First-principles data

When a sheet of HfVTe4 is calculated with PBEsol, the E$_{f}$ is -0.49 eV per atom.
We ran PBEsol on rock-salt CHf in No. 225 (15 GPa) and found that its average DOS within approximately ±0.2 eV of the Fermi level is 0.142 states/eV per atom, its direction-averaged Drude plasma frequency is 3.534 eV and its directionally averaged resistivity–mean free path product is 27.91 10⁻¹⁶ Ω m².
When SiO2 in P6222 is calculated with non-SCC DFTB (tight binding), the relative total energy (I$\bar{4}$m2 phase taken as zero) is -6.33 meV/atom.
We ran PBE on InBSb2 in Cm and found that its theoretical band gap is 0.00 eV.
When Hf2ZrNbO8 in Pmm2 (+1.2% uniaxial strain along [001]) is calculated with PBEsol, the largest Zr–ligand distance in the first coordination shell is 2.067 Å and the ⟨ε$_{⊥}$⟩ is -0.134 %.
We ran revTPSS on Al$_{3}$GaN$_{4}$ in No. 215 and found that its volume per atom is 10.8 Å³ per atom.
When C$_{8}$Si$_{7}$Sn in No. 6 ((001) plane strained biaxially by +1.5%) is calculated with PBEsol (remark: doubtful: the result may have an error that comes from the set-up or the analysis), the electron effective mass m* is 0.34 m_e.
We ran LDA+U on Na2FeO3 in Cmc21 (+1% biaxial strain in the (001) plane, other dimensions held) and found that its theoretical band gap is 0.53 eV.
When a freestanding sheet of OPb (in-plane strain: +1%, biaxial) is calculated with LDA (remark: doubtful), the average in-plane stress (tensile positive) is 0.616 N/m.
We ran SevenNet-0+D3(BJ) (machine-learned potential) on demicheleite-(Cl) (BiClS) in No. 62 ((001) plane strained biaxially by -1%) and found that its strain energy is 0.437 meV/atom and its avg. in-plane stress (+ = tension) is -0.275 GPa.
When Fe$_{4}$GeSi$_{3}$ in No. 146 ((0001) plane strained biaxially by +1%) is calculated with PBEsol, the volume per atom is 11.3 Å³ per atom.
When In2PAs in R3m (-1.2% biaxial strain in the (0001) plane) is calculated with GFN1-xTB (tight binding), the volume per atom is 26.9 Å³ per atom.